DFT results

According to r2SCAN, In substituting for Zn (site 2 of 3) in MgZnSe2 [P1] (1 in 6) (remark: doubtful) has a net spin moment of the cell of 0.333 μB and a largest spin moment on one atom of 0.085 μB.

At the rev-vdW-DF2 level, Cu3SrBaO5 [Amm2] shows a computed band gap of 0.00 eV.

At the PET-OMAD-S (machine-learned potential) level, GaAuZr4N2 [P-6m2] shows a lowest optical phonon at the zone centre (negative if imaginary) of 60.96 cm⁻¹.

According to r2SCAN+rVV10, a Pb_In center (12-fold site) in In4Ca3Ge2 [P31m] (site fraction 1/12) has a substitution energy of 0.42 eV.

At the HISS level, the (101) surface of Nb4WSi3 [I4/mcm] (6.7 Å film) (remark: doubtful: it includes the strain energy of another functional's geometry) shows a surface energy of 2.62 J/m².

At the HISS level, a Si_Ge center in HfGeO4 (hafnium germanate) [P-421m] (site fraction 1/4) shows a computed widest gap near the Fermi level of 5.688 eV and a computed gap between filled and empty levels of 5.688 eV.

At the HSE06 level, the Cd3Mg2Te5(100) surface [Imm2] (6.9 Å thick layer) shows a surface energy of 0.30 J/m².

According to OFR2, a neutral Mg_i center in Y2Mg6Ca [P-31m] (54-atom cell, chemical potentials of the pure elements) (remark: doubtful: it includes the strain energy of another functional's geometry) has a formation energy of 0.29 eV.